Simulation summary

At the rev-vdW-DF2 level, Cu(hfac) adsorbed on Al-terminated θ-CuAl2(001) (hfac: hexafluoroacetylacetonate) shows a q_Bader(ads) of -3.53 e, a work function change upon adsorption at one adsorbate per 1.83 nm² of 0.47 eV and a highest harmonic wavenumber of the adsorbate of 3008 cm⁻¹.

According to r²SCAN+rVV10, wurtzite Al0.67Sc0.33N with Y on 2.08% of the cation sites (stress-free, one quasi-random Al31Sc16YN48 cell, uniform polarization reversal through the layered hexagonal structure) has a volume per cation at the transition state of 22.29 Å³, a c/a ratio in the transition-state geometry of 1.292 and a calculated electronic band gap (at the transition state) of 1.95 eV.